Simulation summary

Within r2SCAN meta-GGA, the (221) monoclinic Cu₃AsSe₃S surface [Cm, no. 8] is found to have a surface energy σ of 0.29 J/m2.

Within r2SCAN+rVV10, the (202̄1) hexagonal GaAuMg surface [P6̄2m, no. 189] is found to have a surface energy σ of 1.16 J/m2.

the (001) tetragonal Pd₂ZrCa surface [P4/mmm, no. 123] was studied in r2SCAN meta-GGA, where its surface energy σ equals 0.95 J/m2.

the (101̄1) trigonal Ti₂ZrO₆ surface [P3̄1m, no. 162] was studied in r2SCAN meta-GGA, where its surface energy σ equals 0.91 J/m2.

the (101̄) monoclinic PdN₆O₁₄ surface [P2₁/c, no. 14] was studied in r2SCAN+rVV10, where its surface energy σ equals 0.21 J/m2.

The (112) surface of AgAlSiSe4 [I-4] was studied in r2SCAN+rVV10, where its surface energy σ equals 0.52 J/m2.

Within r2SCAN meta-GGA, the (001) surface of LiCd2InS4 [I-42m] is found to have a surface energy σ of 0.66 J/m2.

the (010) triclinic AuPb₂I₇ surface [P1̄, no. 2] was studied in r2SCAN+rVV10, where its surface energy σ equals 0.16 J/m2.

Within r2SCAN meta-GGA, the (111) tetragonal Hf₃Si₂ surface [P4/mbm, no. 127] is found to have a surface energy σ of 2.22 J/m2.

The (22-1) surface of Mg15HgTe8S8 [C2] was studied in r2SCAN meta-GGA, where its surface energy σ equals 0.47 J/m2.

the (110) tetragonal In₄LaBa₃ surface [P4/mmm, no. 123] was studied in DFT (PBEsol), where its surface energy σ equals 0.58 J/m2.

the (101) marcasite-type RuAs₂ surface was studied in r2SCAN meta-GGA, where its surface energy σ equals 1.39 J/m2.

the (110) cubic Au₁₆ScY₁₅ surface [Fm3̄m, no. 225] was studied in DFT (PBEsol), where its surface energy σ equals 1.11 J/m2.

Within r2SCAN+rVV10, the (0001) hexagonal ZnKAs surface [P6₃/mmc, no. 194] is found to have a surface energy σ of 0.57 J/m2.

the (011) orthorhombic Y₂Se surface [Cmcm, no. 63] was studied in r2SCAN+rVV10, where its surface energy σ equals 1.14 J/m2.

the (100) monoclinic PtTe₅ surface [P2/m, no. 10] was studied in r2SCAN+rVV10, where its surface energy σ equals 0.40 J/m2.

the (100) orthorhombic MgCaGe surface [Pnma, no. 62] was studied in r2SCAN meta-GGA, where its surface energy σ equals 0.88 J/m2.

Within r2SCAN meta-GGA, the (111) surface of BaLaGa3O7 [Cmm2] is found to have a surface energy σ of 1.10 J/m2.

the (230) orthorhombic Sc₃Se surface [Pnma, no. 62] was studied in r2SCAN meta-GGA, where its surface energy σ equals 1.20 J/m2.

the (100) cubic Zn₄Te₃Se surface [P4̄3m, no. 215] was studied in r2SCAN meta-GGA, where its surface energy σ equals 0.46 J/m2.

Within r2SCAN+rVV10, the (310) tetragonal TlAu₂Sc₂ surface [P4/mbm, no. 127] is found to have a surface energy σ of 1.43 J/m2.

Within r2SCAN+rVV10, the (001) tetragonal HgAg₂GeSe₄ surface [I4̄, no. 82] (remark: may be polar) is found to have a surface energy σ of 0.43 J/m2.

the (101) monoclinic PdH₆C₄O₄ surface [P2₁/m, no. 11] was studied in r2SCAN+rVV10, where its surface energy σ equals 0.13 J/m2.

Within r2SCAN meta-GGA, the (112) stannite SnHgCu₂Te₄ surface is found to have a surface energy σ of 0.33 J/m2.